Computed values

| Crystal | Symmetry | Method | Result |
|---|---|---|---|
| Li2Ti3ZnBi3 | P63/mcm | r2SCAN+rVV10 | largest atomic moment 0.68 μB; magnetisation 0.00 T; size of the spin polarisation at Fermi level 0.0 %; lead of parallel spins over the best other order -19 meV per magnetic atom |
| CaPb2Br6 | P-62m | r²SCAN | magnetic moment 0.00 μB per atom |